Computed values

AgNbF6 (Fm-3m) by r²SCAN => heat of formation -2.84 eV atom⁻¹
FeCoAu2 (No. 129) by r²SCAN => heat of formation -0.09 eV atom⁻¹
Co2NbMoS6 (No. 12) by r²SCAN+rVV10 => heat of formation -0.86 eV atom⁻¹
Zn3GaN3 (No. 194) by r²SCAN => heat of formation -0.10 eV atom⁻¹
NiW2O7 (No. 62) by r²SCAN+U+rVV10 => heat of formation -2.00 eV atom⁻¹
Mn4Si7 (P-4c2), no spin by r²SCAN => heat of formation -0.24 eV atom⁻¹; vs experiment: Mn4Si7 (tetragonal, P-4c2): formation enthalpy -73.7 kcal/mol (298 K)
InSbO3 (No. 4) by r²SCAN+rVV10 => heat of formation -1.68 eV atom⁻¹
Ta4SnAs5 (No. 12) by r²SCAN+rVV10 => heat of formation -0.52 eV atom⁻¹
Ti2VMoB8 (No. 160) by r²SCAN => heat of formation -0.84 eV atom⁻¹
Ag2Ge2RuS5 (P1) by r²SCAN+rVV10 => heat of formation -0.32 eV atom⁻¹
TlCu3O6 (No. 65) by r²SCAN+U => heat of formation -0.59 eV atom⁻¹
ThTaN3 (No. 62) by B3LYP => heat of formation -1.60 eV atom⁻¹
AgSi3As5 (No. 14) by r²SCAN+rVV10 => heat of formation -0.04 eV atom⁻¹
BaNiO2 (No. 129) by r²SCAN+U => heat of formation -2.02 eV atom⁻¹
LiCa4La6V6O26 (P-3) by r²SCAN => heat of formation -3.17 eV atom⁻¹
Ca5LaCo6N6 (C222) by r²SCAN => heat of formation -0.73 eV atom⁻¹
Cu2PdGeO5 (Pmma) by r²SCAN => heat of formation -1.00 eV atom⁻¹
CaCu2(BO3)2 (I-42m) by r²SCAN+U => heat of formation -2.17 eV atom⁻¹
GaBN2 (No. 4) by r²SCAN => heat of formation -0.95 eV atom⁻¹
Ca2Bi2(PO4)3Cl (No. 1) by r²SCAN+rVV10 => heat of formation -2.50 eV atom⁻¹
Ba3FeWN5 (Pnma) by r²SCAN => heat of formation -0.97 eV atom⁻¹
BiRuF7 (Pnma) by r²SCAN+rVV10 => heat of formation -2.25 eV atom⁻¹
YAgTa2Te6 (No. 2) by r²SCAN+rVV10 => heat of formation -0.65 eV atom⁻¹
Sc3HfH8 (No. 65) by r²SCAN => heat of formation -0.72 eV atom⁻¹